DFT results

- rhombohedral Ta2CoAl3 in R-3m, +1% uniaxial strain along [11-20]: r²SCAN average DOS within approximately ±0.2 eV of the Fermi level 0.751 states/eV per atom, strain energy 1.294 meV per atom, tension-positive uniaxial stress 2.825 GPa
- cubic Co3PtN in Pm-3m, +1% biaxial strain in the (001) plane: SevenNet-0 (machine-learned potential) lowest Γ-point phonon frequency excluding acoustic modes (imaginary reported as negative) 105.8 cm^-1
- GeSi3 in C2/m: r²SCAN+rVV10 ΔHf 0.0 eV/atom
- orthorhombic La4Pt2CuAg5 in Fmm2: HSE06 average DOS within approximately ±0.4 eV of the Fermi level 0.560 states/eV per atom
- hexagonal CaSiTeO6 in P-6c2: PBEsol (remark: without LO-TO splitting) top zone-centre optical mode 801 cm^-1
- tetragonal HfNbInAl in P4mm: PBEsol average DOS within approximately ±0.2 eV of the Fermi level 0.476 states/eV per atom, mean Fermi velocity ⟨vF⟩ 4.155 10⁵ m/s, Voigt–Reuss–Hill shear modulus 62.71 GPa, modulus of elasticity (Hill average) 161.6 GPa, elastic constant C11 237.7 GPa, elastic constant C12 65.67 GPa
- Sc2AuAg in P4/mmm: OFR2 ΔHf -0.6 eV/atom
- orthorhombic Al5P3As2 in Imm2, at 1 GPa: PBEsol+D3 theoretical minimum direct energy gap 1.290 eV
- cubic LiZrRhSi in F-43m: MS2 (remark: doubtful) effective mass of electrons 0.86 m_0
- orthorhombic CS2 in Cmce, at 3 GPa: r²SCAN+D3(BJ) volume per atom 21 Å^3/atom
- monoclinic Si2C3 in C2/m: PBEsol Voigt–Reuss–Hill shear modulus 145.2 GPa, modulus of elasticity (Hill average) 354.5 GPa, Poisson's ratio (Hill) 0.220, HV (empirical estimate) 21.93 GPa, polycrystalline longitudinal elastic wave velocity vl 11.41 km s⁻¹
- rhombohedral InAl3Sb4 in R3m, on the lattice of GaAl3Sb4: HSE06 theoretical energy band gap 1.4 eV
- trigonal Cd2Mn2SeTe3 in P3m1, on the lattice of Cd2Zn2SeTe3: HSE06 theoretical energy band gap 1.5 eV
- trigonal BaLaZn2Sn2 in P-3m1: HSE06 average DOS within approximately ±0.2 eV of the Fermi level 0.395 states/eV per atom, Voigt–Reuss–Hill shear modulus 33.70 GPa, modulus of elasticity (Hill average) 81.97 GPa, elastic constant C11 110.0 GPa, elastic constant C12 19.85 GPa, elastic constant C13 29.96 GPa
- Al4GaN4As in Imm2: PET-MAD-S 1.6 (machine-learned potential) (remark: without LO-TO splitting) top zone-centre optical mode 738 cm^-1
- chalcopyrite LiInS2 in I-42d: PBEsol Debye characteristic temperature from elastic data 256.0 K
- Sn6S2Se3Te in P2/m: r²SCAN avg. NN distance at the Sn site (6 neighbors) 3.003 Å
- trigonal K3ClBr2 in P-3m1: r²SCAN+D4 static dielectric constant ε0 5
- Bi3SbS4Br4 in P1, -1.2% biaxial strain in the (100) plane: rVV10 volume per atom 28 Å^3/atom
- rhombohedral ZnHfO3 in R3c: PBEsol lowest Γ-point phonon frequency excluding acoustic modes (imaginary reported as negative) 78.71 cm^-1, relative permittivity εr (electronic contribution, averaged over directions) 4.831, direction-averaged n(0) 2.198, ne − no -0.032
- FeNi2Te4 in C2/m, +2% biaxial strain in the (001) plane: r²SCAN distance from Fe to its farthest first-shell neighbor 2.836 Å, strain perpendicular to the (001) plane -1.331 %
- rhombohedral Sc4Zn3Mg in R-3m: optPBE-vdW theoretical energy band gap 0.0 eV
- orthorhombic Co3In2Ge2 in Immm: LDA theoretical energy band gap 0.0 eV
- fluorite-type NiSi2, +1% uniaxial strain along [110]: PBEsol (remark: without LO-TO splitting) top zone-centre optical mode 338 cm^-1